AlInLa (No. 187), (11-20) surface plane, film 4.8 angstroms in thickness by AM05 (remark: doubtful: it includes the strain energy of another functional's geometry) => surface energy 1.16 J/m2
hexagonal BiK3 (No. 194), (0001) surface plane, film 16.3 angstroms in thickness by hybrid DFT (HSE06) => surface energy 0.18 J/m2
VCs2OF5 (No. 107), (100) surface plane, film 12.4 angstroms in thickness by DFT (r2SCAN) => surface energy 0.15 J/m2
rutile SnO2 (No. 136), (101) surface plane, film 10.7 angstroms in thickness by DFT (r2SCAN) => surface energy 1.75 J/m2
CuLaSrSe3 (No. 11), (010) surface plane, film 10.3 angstroms in thickness by DFT (PBEsol) => surface energy 0.74 J/m2
Li3NbO4 (Pmn21), (110) surface, 8.5 Å film by mBEEF (remark: doubtful: it includes the strain energy of another functional's geometry) => surface energy 0.50 J/m2
Cu4Co3 (No. 160), (11-20) surface plane, film 5.0 angstroms in thickness by MACE-MPA-0 (machine-learned potential) => surface energy 1.89 J/m2
Ag2PdY3 (No. 123), (110) surface plane, film 7.5 angstroms in thickness by PET-MAD-S 1.6 (machine-learned potential) => surface energy 1.06 J/m2
Ir7Rh2 (P-31m), (11-20) surface, 9.4 Å film by r2SCAN+D3(BJ)+SOC (remark: doubtful: it includes the strain energy of another functional's geometry) => surface energy 3.44 J/m2
AuPt2Hf (No. 123), (110) surface plane, film 9.7 angstroms in thickness by DFT (PBEsol) => surface energy 1.49 J/m2
Sn2Au3Mg8 (No. 65), (010) surface plane, film 6.8 angstroms in thickness by PET-MAD-S 1.6 (machine-learned potential) => surface energy 0.84 J/m2
In4NP2As (No. 8), (010) surface plane, film 8.0 angstroms in thickness by r2SCAN+rVV10 => surface energy 0.72 J/m2
CoAu8 (I4/mmm), (100) surface, 17.4 Å film by DFT (r2SCAN) (remark: not the ground state; doubtful: the reference from which the result counts may be unsound) => surface energy 0.97 J/m2
Zr4RhGa (I422), (100) surface, 9.9 Å film by r2SCAN+D3(BJ)+SOC (remark: doubtful: it includes the strain energy of another functional's geometry) => surface energy 2.27 J/m2
RuMo5Nb6 (No. 71), (001) surface plane, film 13.5 angstroms in thickness by rev-vdW-DF2 (remark: doubtful: it includes the strain energy of another functional's geometry) => surface energy 3.03 J/m2
AlPd3Sc2 (No. 164), (10-10) surface plane, film 7.8 angstroms in thickness by DFT (r2SCAN) => surface energy 1.51 J/m2
ScInAlN3 (C2/c), (010) surface, 9.3 Å film by TM (remark: doubtful: it includes the strain energy of another functional's geometry) => surface energy 2.36 J/m2
Ag2CuAl2 (R-3m), (0001) surface, 10.7 Å film by DFT-LDA (remark: doubtful: it includes the strain energy of another functional's geometry) => surface energy 1.20 J/m2
Zn2HgSe3 (No. 9), (010) surface plane, film 6.2 angstroms in thickness by hybrid DFT (HSE06) => surface energy 0.29 J/m2
Y3Rh2PdIn3 (P-62m), (10-10) surface, 6.5 Å film by WC (remark: doubtful: it includes the strain energy of another functional's geometry) => surface energy 1.49 J/m2
BaAsF (No. 63), (110) surface plane, film 8.5 angstroms in thickness by optB88-vdW (remark: doubtful: it includes the strain energy of another functional's geometry) => surface energy 0.75 J/m2
Sn3Co2 (No. 194), (0001) surface plane, film 12.6 angstroms in thickness by DFT (PBEsol) => surface energy 0.85 J/m2
AgLaO (No. 129), (100) surface plane, film 8.0 angstroms in thickness by DFT (r2SCAN) => surface energy 0.73 J/m2
zinc-blende BePo (F-43m), (110) surface, 10.3 Å film by LAK (remark: doubtful: it includes the strain energy of another functional's geometry) => surface energy 0.35 J/m2